DFT results

formula	space group	functional	result
monoclinic TiNiK2Se4	C2/c, monoclinic	r2SCAN+rVV10	number of electrons in occupied 4p states per Se atom 4.8; selenium 4p band centre (filled states only, valence band top at zero) -1.99 eV
C5H5NO3SZn	P21/c	r2SCAN+rVV10	number of electrons in occupied 2p states per N atom 3.7; nitrogen 2p band centre (filled states only, valence band top at zero) -5.11 eV; number of electrons in occupied 1s states per H atom 0.7; hydrogen 1s band centre (filled states only, valence band top at zero) -6.32 eV; number of electrons in occupied 3d states per Zn atom 9.9; zinc 3d band centre (filled states only, valence band top at zero) -4.89 eV
K4V(CN)6	P21/c	r2SCAN	number of electrons in occupied 2p states per N atom 3.7; nitrogen 2p band centre (filled states only, valence band top at zero) -4.23 eV
monoclinic TaCo2LaBa2O8	P2/m, monoclinic	r2SCAN+U	number of electrons in occupied 5p states per Ba atom 5.9; barium 5p band centre (filled states only, valence band top at zero) -12.06 eV; number of electrons in occupied 5d states per La atom 1.2; lanthanum 5d band centre (filled states only, valence band top at zero) -3.40 eV; number of electrons in occupied 4f states per La atom 0.2; lanthanum 4f band centre (filled states only, valence band top at zero) -2.23 eV
Rb3CeF6	P21/c	r2SCAN+U	number of electrons in occupied 4p states per Rb atom 6.0; rubidium 4p band centre (filled states only, valence band top at zero) -11.54 eV; number of electrons in occupied 5d states per Ce atom 1.0; cerium 5d band centre (filled states only, valence band top at zero) -5.84 eV; number of electrons in occupied 4f states per Ce atom 1.2; cerium 4f band centre (filled states only, valence band top at zero) -0.47 eV
tetragonal ordered Rb2Te0.8S0.2	I4/m, tetragonal	r2SCAN+rVV10	number of electrons in occupied 3p states per S atom 5.4; sulfur 3p band centre (filled states only, valence band top at zero) -0.28 eV
monoclinic Sn2Ti3Mn3O16	Cm, monoclinic	r2SCAN+U	number of electrons in occupied 5p states per Sn atom 0.8; tin 5p band centre (filled states only, valence band top at zero) -4.14 eV; number of electrons in occupied 2p states per O atom 4.9; oxygen 2p band centre (filled states only, valence band top at zero) -2.58 eV
trigonal Fe8W3Nb	P3m1, trigonal	r2SCAN	number of electrons in occupied 4d states per Nb atom 4.4; centroid of the occupied Nb 4d PDOS (E_F = 0) -2.41 eV; number of electrons in occupied 5d states per W atom 5.1; centroid of the occupied W 5d PDOS (E_F = 0) -2.49 eV; number of electrons in occupied 3d states per Fe atom 6.7; centroid of the occupied Fe 3d PDOS (E_F = 0) -2.76 eV
monoclinic AgSiF5	C2/c, monoclinic	r2SCAN	number of electrons in occupied 4d states per Ag atom 10; silver 4d band centre (filled states only, valence band top at zero) -0.50 eV; number of electrons in occupied 3p states per Si atom 0.6; silicon 3p band centre (filled states only, valence band top at zero) -6.88 eV; number of electrons in occupied 2p states per F atom 5.6; fluorine 2p band centre (filled states only, valence band top at zero) -4.52 eV
orthorhombic Pd6Fe2Cr	Fmmm, orthorhombic	r2SCAN	number of electrons in occupied 3d states per Cr atom 4.9; centroid of the occupied Cr 3d PDOS (E_F = 0) -2.26 eV; number of electrons in occupied 3d states per Fe atom 6.4; centroid of the occupied Fe 3d PDOS (E_F = 0) -4.09 eV; number of electrons in occupied 4d states per Pd atom 9.3; centroid of the occupied Pd 4d PDOS (E_F = 0) -3.12 eV
La2GaSn8	P4/mmm	r2SCAN	number of electrons in occupied 4p states per Ga atom 1.8; centroid of the occupied Ga 4p PDOS (E_F = 0) -3.94 eV; number of electrons in occupied 5s states per Sn atom 1.5; centroid of the occupied Sn 5s PDOS (E_F = 0) -6.83 eV; number of electrons in occupied 5p states per Sn atom 2.3; centroid of the occupied Sn 5p PDOS (E_F = 0) -2.67 eV
Sc2Mg2PdPt2Zn	P-4m2	r2SCAN	number of electrons in occupied 3d states per Sc atom 2.0; centroid of the occupied Sc 3d PDOS (E_F = 0) -2.52 eV; number of electrons in occupied 4d states per Pd atom 9.4; centroid of the occupied Pd 4d PDOS (E_F = 0) -3.42 eV; number of electrons in occupied 5d states per Pt atom 9.2; centroid of the occupied Pt 5d PDOS (E_F = 0) -3.57 eV